{"formula": "gaseous SiF2Br2", "case": "name: dibromodifluorosilane", "xc": "B2GP-PLYP-D3(BJ)//ωB97X-D3(BJ)", "remark": "not checked against measurements", "adiabatic electron affinity [eV]": 0.86, "anion vertical detachment energy [eV]": 2.82}
{"formula": "the reaction SiBr2Cl2* → SiBrCl2* + Br* on Si-terminated tetragonal WSi2(112)", "xc": "RPBE//rev-vdW-DF2", "remark": "not checked against measurements", "reaction energy (each species adsorbed separately) [eV]": -1.55}
{"formula": "gaseous InMe2(GeH3)", "case": "name: (germyl)dimethylindium", "xc": "binary-encounter-Bethe (BEB) theory on Hartree-Fock orbitals with an ωB97M-V threshold", "remark": "not checked against measurements", "total electron-impact ionization cross section at 10 eV [Å²]": 0.286, "total electron-impact ionization cross section at 12 eV [Å²]": 1.02, "total electron-impact ionization cross section at 15 eV [Å²]": 2.79, "total electron-impact ionization cross section at 20 eV [Å²]": 6.38, "total electron-impact ionization cross section at 30 eV [Å²]": 11.0, "total electron-impact ionization cross section at 50 eV [Å²]": 14.4}
{"formula": "molecular H₂ at an interstitial site in a-InGaZnO₄", "case": "average over void-adjacent sites, EF = EC, referenced to gas-phase H₂", "xc": "r²SCAN", "remark": "a learned potential made the glass; not checked against measurements", "formation energy (charge 0, where H2 stays whole) [eV]": 0.09}
{"formula": "(101) face of alpha-cristobalite SiO₂ carrying 4.9 hydroxyls per square nanometre as single silanols", "case": "O atom (in C12H29HfO4; bonded to H, C and Hf; donating an H bond to O) of reacted Hf(OiPr)4 (turned into C12H29HfO4 (with H from the slab, on O)), adsorption density 0.61 nm⁻²", "xc": "r²SCAN on r²SCAN+rVV10 geometries", "remark": "other products may be lower", "Bader charge of O (ground state) [e]": -1.24, "Bader charge of O (with the core hole, counting its charge) [e]": -0.80, "adsorbate's gain of Bader electrons with the core hole (which overstates the charge transfer)": 0.09}
{"formula": "gas-phase dissociative ionization e⁻ + TiMeF2 → TiMeF + F⁺ + 2 e⁻", "xc": "CCSD(T)//ωB97X-D3(BJ)", "remark": "not checked against measurements", "thermochemical threshold energy at 0 K [eV]": 23.93}
{"formula": "As substituting for Si at the coincidence interface of tetragonal WSi2(110) with Si-terminated 3C-SiC(111)", "case": "Γ = 1/0.71 atoms/nm², 4:9 interface supercell, twisted by 0.2°, SiC lattice strained -1.7% and -2.5%", "xc": "GGA-PBEsol", "remark": "the same calculation in r2SCAN missed its lab check; an idealized interface, with no sites tried inside the SiC", "Rice-Wang change in the work of separation per solute atom (negative if embrittling) (solute on the WSi2 fracture surface) [eV]": 0.25}
{"formula": "an adlayer of CO on Si-terminated Mo5Si3(110)", "case": "1.01 nm² cell", "xc": "RPBE//rev-vdW-DF2", "remark": "not checked against measurements", "mean adsorption energy per adsorbate (negative if bound) (11.9 per nm²) [eV]": -0.33}
{"formula": "SiHMe3 adsorbed on Si(100)-(2×1), with one Cl on each dimer atom", "case": "molecularly adsorbed at 0.85 per nm²", "xc": "r²SCAN+rVV10", "net Bader charge on the adsorbate [e]": 0.00, "vacuum level shift on adsorption [eV]": 0.16}
{"formula": "reaction Ru(cymene)(chd)* → Ru(cyclo[C(CH(CH3)2)CHCHC(CH2)CHCH])(chd)* + H* on Ru(0001) precovered with 3.8 NH per nm²", "case": "1.59 nm² cell, chd: 1,3-cyclohexadiene, cymene: p-cymene", "xc": "harmonic transition-state theory on optB88-vdW//rev-vdW-DF2", "remark": "the same calculation in rev-vdW-DF2 missed its lab check on clean surfaces' barriers; any barrier to entering the layer is left out; may be too fast, as any rise to the separated fragments isn't counted", "log10 of the reaction probability per collision from the gas (300 °C, if the layer doesn't block it)": -0.1}
{"formula": "D0a NbPt₃", "case": "r2SCAN-optimized geometry with lattice parameters a < c < b", "xc": "r²SCAN", "mean Fermi velocity [×10⁵ m/s]": 4.32}
{"formula": "*CH₃ decomposition to *CH₂ + *H over Mo(110) already covered by 5.3 CH₃/nm²", "case": "A = 1.12 nm²", "xc": "rev-vdW-DF2", "remark": "this method missed its lab check on clean surfaces' barriers; the layer rearranges into a higher form than its reference, and a lower one may exist", "reverse activation barrier from the separately adsorbed products [eV]": 1.04}
{"formula": "bimolecular gas-phase exchange Ti(CH₃)Cl₃ + Si₂H₆ → TiHCl₃ + CH₃SiH₂SiH₃", "xc": "transition-state theory with Eckart tunneling on ωB97M-V//ωB97X-D3(BJ)", "remark": "not checked against measurements", "log10 of the reaction probability per collision (100 °C, high-pressure limit)": -23.3, "log10 of the reaction probability per collision (200 °C, high-pressure limit)": -19.6, "log10 of the reaction probability per collision (300 °C, high-pressure limit)": -17.3, "log10 of the reaction probability per collision (400 °C, high-pressure limit)": -15.6}
{"formula": "Ag(111) under 3% of biaxial compression", "xc": "GGA-PBEsol", "work function [eV]": 4.64}
{"formula": "gaseous SnHI3⁺", "case": "doublet, cation of: hydridotriiodotin", "xc": "ωB97X-D3(BJ)", "zero-point energy [eV]": 0.245, "lowest harmonic wavenumber [cm-1]": 50, "highest harmonic wavenumber [cm-1]": 2057}
{"formula": "gaseous Al(SH)2⁺", "case": "singlet, cation of: bis(sulfanyl)aluminium", "xc": "ωB97X-D3(BJ)", "Hirshfeld charge on the Al atom [e]": 0.80, "Hirshfeld charge on each sulfanyl ligand [e]": 0.10}
{"formula": "amorphous indium gallium zinc oxide with an atomic ratio of In:Ga:Zn = 3:2:1", "case": "Ga atom (bonded to 4 O; 2.40 Å from the defect) at interstitial H (charge +1; as a hydroxyl; nearest metals Ga at 2.4 Å, Ga at 2.7 Å, In at 2.8 Å, Ga at 3.1 Å and Ga at 3.4 Å)", "xc": "HSE06 on r²SCAN geometries", "remark": "such values missed their lab check; a learned potential made the glass; the sign means little, as η is near 1", "quadrupole coupling C_Q of ⁷¹Ga [MHz]": -20.7}
{"formula": "α-Si3N4", "sg": "P31c", "case": "Sb on Si's site, on the 6c site with 4 N neighbours at a mean 1.74 Å", "xc": "DD-RSH-CAM", "remark": "this method missed its lab check", "transition level above valence band (+1/-1) [eV]": 3.96, "transition level below conduction band (+1/-1) [eV]": 3.29}
{"formula": "wurtzite AlN", "sg": "P63mc", "case": "Si on N's site", "xc": "r²SCAN with HSE06 band edges", "remark": "a further charge may be stable; this method missed its lab check", "highest stable charge [e]": 5, "lowest stable charge [e]": -1}
{"formula": "SiO₂ on Si₀.₇₅Ge₀.₂₅(110) biaxially strained to the Si lattice constant", "case": "O atom (bonded to 1 H at 0.99 Å and 2 Si at 1.74 to 1.88 Å; bonded to the added H; 1.1 Å into the amorphous SiO2 from the interface) at interstitial H (charge +1; 1.3 Å into the amorphous SiO2 from the interface) in a stack", "xc": "HSE06 ΔSCF", "remark": "atoms' shifts narrowly missed their lab check; one small model of the interface", "core-level O 1s binding-energy shift (relative to the same atom without the defect) [eV]": 3.15}
{"formula": "gaseous Zn(MeCp)⁺", "case": "singlet, cation of: (methylcyclopentadienyl)zinc", "xc": "r²SCAN-D4//ωB97X-D3(BJ)", "electronic energy of the triplet relative to the singlet [eV]": 0.04}
{"formula": "bare (110) face of NiAl", "case": "C atom (bonded to 3 H and C) of intact adsorbed BuSH, adsorption density 1.08 nm⁻²", "xc": "r²SCAN on r²SCAN+rVV10 geometries", "Bader charge of C (ground state) [e]": 0.04}
{"formula": "zinc-blende boron monophosphide", "xc": "HSE06", "distance from B to P (the 4 nearest P) [Å]": 1.96, "stretching force constant between B and P (the 4 nearest P) [eV/Å²]": 10.1}
{"formula": "gaseous MoCl", "case": "name: molybdenum monochloride", "xc": "ωB97M-V without VV10//ωB97X-D3(BJ)", "remark": "not checked against measurements", "mean static electronic polarizability [Å³]": 10.2}